When an O atom (bonded to 3 In at 2.08 to 2.17 Å) in amorphous In2O3 (undefected host, quenched structure no. 6) is calculated with HSE06 on r2SCAN geometries (remark: such values missed their lab check; a learned potential made the glass), the oxygen-17 quadrupolar coupling C_Q is 4.11 MHz.